Computed values

Formula; Space group; System; Theory; Remark; Result
Hf₂S; P6₃/mmc; B replacing S (B_S), 1 in every 8 substituted; r2SCAN; -; density of states within about 0.4 eV of the Fermi energy 0.363 states/eV per atom
ScHf₃As₂; P-4m2; -; r2SCAN; doubtful; "density of states within about 0.4 eV of the Fermi energy 0.634 states/eV per atom; mixing energy relative to Sc₂As and Hf₂As in the P4/nmm structure 71.97 meV atom⁻¹"
NbRuNiAl; F-43m; Pd substituting for Ru, 1 in 8; PBEsol; -; density of states within about 0.4 eV of the Fermi energy 0.912 states/eV per atom
Zr₂Hf₃N₄; C2/m; C replacing N (C_N) (next to 5 Hf and 1 Zr), 12.5% C-doped; HSE06; -; density of states within about 0.4 eV of the Fermi energy 0.319 states/eV per atom
Ti2TaNbAl10Hg2; Pmm2; close pair; optB88-vdW; -; density of states within about 0.4 eV of the Fermi energy 0.508 states/eV per atom
Al₂TaHf₃C₂; P3m1; -; optB88-vdW; -; density of states within about 0.4 eV of the Fermi energy 0.323 states/eV per atom
Pt3Cu5; Cmmm; -; PBEsol; -; density of states within about 0.4 eV of the Fermi energy 0.727 states/eV per atom
MoW₅Ta; Fmm2; -; HSE06; -; density of states within about 0.4 eV of the Fermi energy 0.333 states/eV per atom
MoSi2-type PdTi₂; I4/mmm; Pt replacing Pd (Pt_Pd), 11.1% Pt-doped; PBEsol; -; density of states within about 0.4 eV of the Fermi energy 0.757 states/eV per atom
Cr₃Ta₄C₇; R3; F replacing C (F_C) (site 3 of 3), 14.3% F-doped; HSE06; -; "density of states within about 0.4 eV of the Fermi energy 0.211 states/eV per atom; spin polarization near the Fermi level 16.45 %; total spin moment ms of the cell 7.191 μB; maximum local spin moment 2.519 μB"
Hf6N2O; P-31m; Se substituting for N, 1 in 6; HSE06; -; density of states within about 0.4 eV of the Fermi energy 0.439 states/eV per atom
Ta2Ge; Pnma; Si substituting for Ge, 1 in 8; r2SCAN; -; density of states within about 0.4 eV of the Fermi energy 0.345 states/eV per atom
Hf2Cr3Si; P63/mmc; Y substituting for Hf, 25% Y; r2SCAN+SOC; -; density of states within about 0.4 eV of the Fermi energy 0.959 states/eV per atom
In₂PtHf₆; P-62m; neutral In antisite on the Hf site (In_Hf) (14-fold site), 27 atoms/cell; PBEsol; -; density of states within about 0.4 eV of the Fermi energy 0.839 states/eV per atom
Pd₄SeS₇; P3m1; -; LDA; -; density of states within about 0.4 eV of the Fermi energy 0.350 states/eV per atom
Au₂CaSr₂; P4/mbm; neutral Sr vacancy defect (v_Sr), 40 atoms/cell; HISS; -; density of states within about 0.4 eV of the Fermi energy 0.487 states/eV per atom